Si(001)-(2×1):H, reaction H* + H* → H2(g) (recombinative desorption; both atoms leave one Ge atom) with both atoms from the first of two neighbouring top atoms that aren't dimerised (GeH-H and GeH-H), 2.36 nm² cell by r²SCAN+rVV10 (remark: not checked against measurements; includes a rearrangement after desorption) → desorption energy of the volatile product -0.19 eV
α-cristobalite SiO2(101) with 4.9 single silanols per nm², etch step (*O)3Si(SH) + HF(g) + H2O(g) → (*O)2SiF(SH) + *OH + H2O(g) (HF breaking the Si-O back bond, with H2O as the proton's relay), 1.63 nm² cell by RPBE//r²SCAN+rVV10 (remark: not checked against measurements; a better way to the gas may need less) → E_des of the gaseous product 0.22 eV
NH2/NH-terminated β-Si3N4(0001) (6.0 NH2 nm⁻², 6.0 NH nm⁻²), reaction N-H* + ZrCp(NMe2)3 → N-Zr(C5H5)(NMe2)2* + HNMe2 (first ligand exchange), 1.50 nm² cell by rev-vdW-DF2//r²SCAN+rVV10 (remark: not checked against measurements; includes a rearrangement after desorption) → desorption energy of the volatile product -0.46 eV
monoclinic HfO2(001) ALD starting surface with 7.6 bridging hydroxyls (OH) per nm², reaction O-H* + ZrCp(NMe2)3 → O-Zr(C5H5)(NMe2)2* + HNMe2 (first ligand exchange), 1.06 nm² cell by ωB97M-V//r²SCAN+rVV10 (remark: not checked against measurements; includes a rearrangement after desorption) → desorption energy of the volatile product -0.39 eV